Simulation summary

Task: estimate the SevenNet-l3i5 (machine-learned potential) result for V4Cr5 [C2/m, No. 12].
Answer: Hill-averaged shear modulus G_H 59.51 GPa, isotropic Young's modulus in the Voigt–Reuss–Hill (VRH) scheme 164.8 GPa, highest Γ-point phonon frequency of the simulation cell 304.6 cm-1, ν (Hill average) 0.384, polycrystalline longitudinal sound velocity 6.750 km/s and shear sound speed (polycrystalline) 2.926 km/s